| Formula | Space group | Theory | Result |
|---|---|---|---|
| orthorhombic Rb₂TlAlSb₂ | #72 | r2SCAN+rVV10 | field gradient Vzz (Al) -0.37 ×10²¹ V/m²; field gradient's asymmetry (Al) 0.36; quadrupole coupling size (Al) 1.33 MHz; highest NQR line (Al) 0.389 MHz; field gradient Vzz (Sb) 8.17 ×10²¹ V/m²; field gradient's asymmetry (Sb) 0.42 |
| trigonal Ba₂Pt₄InSn | #164 | r2SCAN meta-GGA | electrons per atom (filled shells, In 5p) 2.3; band centre from the Fermi level (filled shells, In 5p) -3.20 eV; electrons per atom (filled shells, Sn 5s) 1.5; band centre from the Fermi level (filled shells, Sn 5s) -8.10 eV; electrons per atom (filled shells, Sn 5p) 3.0; band centre from the Fermi level (filled shells, Sn 5p) -3.41 eV |
| tetragonal CaRuRhP₂ | #119 | r2SCAN meta-GGA | resistivity times mean free path along worst axis 19.3 ×10⁻¹⁶ Ω m² |
| hexagonal BaSnSb | #187 | r2SCAN+rVV10 | states at Fermi level with spin-orbit coupling 0.45 per eV per atom |
| triclinic Hf₇N₈ | #2 | r2SCAN meta-GGA | elastic constant (C44) 166 GPa; elastic constant (C55) 180 GPa; elastic constant (C66) 171 GPa; elastic constant (C14) 3.7 GPa; elastic constant (C15) 21.6 GPa; elastic constant (C16) 13.7 GPa |
| orthorhombic ScTi₅Pd₆ | #71 | r2SCAN meta-GGA | states at the Fermi level 0.85 per eV per atom |
| Ir6Ga5Al | Immm | r2SCAN meta-GGA | colour CIELAB (L*) 73; colour CIELAB (a*) 2; colour CIELAB (b*) 2; colour CIELAB (C*) 3 |
| hexagonal Nb₂Si | #189 | r2SCAN meta-GGA | absorption of a small sphere in water (400 to 700 nm) 11 μm²/μm³; absorption of a small sphere in water (700 to 1350 nm) 4.0 μm²/μm³ |
| TaRhGe | P-6m2 | r2SCAN meta-GGA | colour CIELAB (L*) 79; colour CIELAB (a*) 4; colour CIELAB (b*) -7; colour CIELAB (C*) 8 |
| LaMgMnSi2 | I-4m2 | r2SCAN meta-GGA | electrons per atom (filled shells, La 5d) 2.4; band centre from the Fermi level (filled shells, La 5d) -2.58 eV; electrons per atom (filled shells, La 4f) 0.2; band centre from the Fermi level (filled shells, La 4f) -1.86 eV; electrons per atom (filled shells, Mn 3d) 5.6; band centre from the Fermi level (filled shells, Mn 3d) -3.30 eV |
| tetragonal K₄CrCl₆ | #128 | r2SCAN+U+rVV10 | mean spins with what they induce (Cr) 4 μB |
| Pd3PtCu2 | Cmmm | r2SCAN meta-GGA | states at the Fermi level 1.02 per eV per atom |
| Sr3Pt2Si2 | Immm | r2SCAN meta-GGA | states at the Fermi level per eV per atom of its element (Sr 4d) 0.60; states at the Fermi level per eV per atom of its element (Pt 5d) 0.22; states at the Fermi level per eV per atom of its element (Si 3p) 0.69 |
| monoclinic La₃Ru₂Si₄ | #12 | r2SCAN meta-GGA | mean Bader charge (La) 1.41 e; mean Bader charge (Ru) -1.18 e; mean Bader charge (Si) -0.47 e |
| tetragonal LaPdBeN | #129 | r2SCAN meta-GGA | wavelength (dip in reflectance) 580 nm; reflectance (dip in reflectance) 32 % |
| monoclinic Ag₇Te₃S | #8 | r2SCAN meta-GGA | electrons per atom (filled shells, Ag 4d) 9.9; band centre from the Fermi level (filled shells, Ag 4d) -4.05 eV; electrons per atom (filled shells, Te 5s) 1.9; band centre from the Fermi level (filled shells, Te 5s) -11.33 eV; electrons per atom (filled shells, Te 5p) 4.7; band centre from the Fermi level (filled shells, Te 5p) -2.70 eV |
| tetragonal Ca₂Au₄ZnGe₃ | #115 | r2SCAN meta-GGA | electrons per atom (filled shells, Ge 4p) 3.4; band centre from the Fermi level (filled shells, Ge 4p) -3.37 eV |
| triclinic C₆H₉Br₂IN₂ | #2 | r2SCAN+rVV10 | bulk over shear modulus 2.58; longitudinal sound speed 2.67 km/s; transverse sound speed 1.35 km/s; mean sound speed 1.51 km/s; Debye temperature 193 K; minimum lattice thermal conductivity 0.55 W/(m K) |
| RbSb | P212121 | r2SCAN+rVV10 | elastic constant (C11) 29.9 GPa; elastic constant (C12) 9.0 GPa; elastic constant (C13) 9.8 GPa; elastic constant (C22) 20.8 GPa; elastic constant (C23) 10.5 GPa; elastic constant (C33) 25.7 GPa |
| trigonal TlPbTmCl₆ | #163 | r2SCAN+rVV10 | electron mass (in the ab plane) 1.2 m_e; electron mass (along c) 3.0 m_e |
| tetragonal La₂MnIr₄Ge₃ | #115 | r2SCAN meta-GGA | electrons per atom (filled shells, Ir 5d) 8.1; band centre from the Fermi level (filled shells, Ir 5d) -2.97 eV; electrons per atom (filled shells, Ge 4s) 1.4; band centre from the Fermi level (filled shells, Ge 4s) -9.48 eV; electrons per atom (filled shells, Ge 4p) 2.8; band centre from the Fermi level (filled shells, Ge 4p) -3.99 eV |
| hexagonal PdNb₄Se₈ | #194 | r2SCAN meta-GGA | interband ε2 (3 eV) 11; interband ε2 (5 eV) 10 |
| monoclinic Mg₃MnAu₆ | #11 | r2SCAN meta-GGA | states at the Fermi level 0.32 per eV per atom |
| C12H12N2O4 | P-1 | r2SCAN+rVV10 | gap slope with pressure -150 meV/GPa; theoretical gap slope with log volume 2.18 eV; theoretical least direct gap slope with log volume 2.35 eV; hydrostatic bulk modulus 14.5 GPa |
| tetragonal BaRuZn₂Ge | #123 | r2SCAN meta-GGA | states at the Fermi level 0.28 per eV per atom |
| cubic Ag₃TaTe₄ | #215 | r2SCAN+rVV10 | nearest neighbours (Ta–Te) 2.70 Å; nearest neighbours (Ag–Te) 2.73 Å |
| rhombohedral Ta₂CTe₂ | #166 | r2SCAN+rVV10 | interband ε2 (0.5 eV) 30; interband ε2 (0.75 eV) 24; interband ε2 (1 eV) 23; interband ε2 (1.25 eV) 19; interband ε2 (1.5 eV) 21; interband ε2 (2 eV) 9.7 |
| orthorhombic Zr₂PtN | #63 | r2SCAN meta-GGA | mean Bader basin volume (Zr) 13.3 Å³; mean Bader basin volume (Pt) 23.0 Å³; mean Bader basin volume (N) 12.3 Å³ |
| cubic LaScAgAl | #216 | r2SCAN meta-GGA | states at the Fermi level per eV per atom of its element (La 5d) 1.12; states at the Fermi level per eV per atom of its element (La 4f) 0.081; states at the Fermi level per eV per atom of its element (Sc 3d) 1.42; states at the Fermi level per eV per atom of its element (Ag 4d) 0.12; states at the Fermi level per eV per atom of its element (Al 3p) 0.26 |
| triclinic C₂₈H₂₈Br₂N₂O₁₂ | #2 | r2SCAN+rVV10 | electron density of states mass 10 m_e; effective density of conduction states at 300 K 8e+20 per cm³; distance to the next conduction band 1.17 eV; hole mass 4.8 m_e; hole density of states mass 5.5 m_e; effective density of valence states at 300 K 3.3e+20 per cm³ |
| orthorhombic Mg₆Ag₂In | #71 | r2SCAN meta-GGA | volume 21.5 Å³/atom |
| tetragonal CoNi₄Al₅ | #123 | r2SCAN meta-GGA | bulk modulus 177 GPa |